Task: estimate the a learned potential, on a structure that the potential relaxed and DFT didn't result for Bi2OF4 (R-3m).
Answer: volume after relaxation with a machine-learning interatomic potential instead of DFT 15.98 Å³/atom, energy of formation ΔE_f from a machine-learned interatomic potential at the geometry optimized with that potential rather than DFT -2.020 eV atom⁻¹ and energy relative to competing phases from a machine-learning potential, on a geometry optimized with the potential but not with DFT 117 meV per atom

Task: estimate the r²SCAN result for the Cd2PCl (100) surface (I-42d).
Answer: E_surf 0.41 J/m2